With r2SCAN on r2SCAN+rVV10 geometries, we obtain for an N atom (bonded to 4 Al of the surface) of reacted NF3 (split into N (on Al) and 3 × F (on Al)) on bare Al(111) (coverage 0.91 per nm²) (remark: other products may be lower) a net Bader charge of the nitrogen atom in the ground state of -2.43 e, a N Bader charge (core-hole state, incl. hole charge) of -1.86 e and a number of electrons gained by the adsorbate on core-hole formation from Bader analysis, which overestimates the charge transfer of 0.43.

Calculations on Ge-H bond cleavage in Ge(GeH3)(SiH3)2-H (a cluster model of SiGe) by F⁻ in aqueous solution (3 further explicit waters, etchant at 1 mol/L, direct path with no adduct) with LC-ωPBE-D3(BJ)/SMD//B3LYP-D4 (remark: this method missed its lab check) yield a Gibbs free energy of association of the separated reactants into the reactant complex at 25 °C of 35.3 kJ/mol, a Gibbs energy of the activated complex minus that of the isolated reactants at 25 °C (Ge–F formation and Ge–H rupture with transfer of hydrogen) of 189.3 kJ/mol and a G(product complex) − G(separated reactants) at 25 °C of 63.6 kJ/mol.

With r²SCAN, we obtain for a Cd-on-B substitution in Al7BN8 [No. 8] (an ordered alloy) a number of unpaired electrons (q = 0) of 1, a number of unpaired electrons (q = -1) of 0.0 and a μ_Cd in the PAW sphere at defect charge state q = 0 of 0.05 μB.

Calculations on the gas-phase dissociative ionization e⁻ + InMe3(NHMe2) → InMe3⁺ + HNMe2 + 2 e⁻ with CCSD(T)//ωB97X-D3(BJ) (remark: not checked against measurements) yield a thermodynamic energy threshold E_thr at 0 K of 8.95 eV.

Calculations on gaseous GaCl2(NEt2) (name: dichloro(diethylamido)gallium) with binary-encounter-Bethe (BEB) theory on G0W0 levels//ωB97X-D3(BJ) (remark: not checked against measurements) yield a total electron-impact ionization cross section Q_ion(10 eV) of 0.150 Å², a total electron-impact ionization cross section Q_ion(12 eV) of 0.519 Å², a total electron-impact ionization cross section Q_ion(15 eV) of 2.94 Å², a total electron-impact ionization cross section Q_ion(20 eV) of 8.30 Å², a total electron-impact ionization cross section Q_ion(30 eV) of 15.8 Å² and a total electron-impact ionization cross section Q_ion(50 eV) of 21.8 Å².

With rev-vdW-DF2, we obtain for the reaction Mo(acac)3* → Mo(acac)2* + acac* on Mo(110) precovered with 4.6 CH3 per nm² (1.75 nm² cell, acac: acetylacetonate) (remark: this method missed its lab check on clean surfaces' barriers; it binds differently on the clean surface) a ΔΔE_TS (covered − clean, each vs. gas phase) of 3.92 eV.

Calculations on an Ag-on-Si substitution in α-quartz silicon(IV) oxide with HSE yield a shortest Ag–O separation, defect charge +3 of 1.90 Å and an off-centre displacement of the Ag atom at charge +3 of 1.91 Å.

Calculations on the reaction Zr* + 4 F* + 3 C2H6(g) → Zr vacancy + ZrF(C2H5)3(g) + 3 HF(g) at a top Zr atom (originally bonded to 6 F) on β-ZrF4(-111) (1.80 nm² cell) with rev-vdW-DF2//r2SCAN+rVV10 (remark: r2SCAN+rVV10 missed its lab check on which materials etch) yield a ΔE_overall per atom removed of 9.48 eV.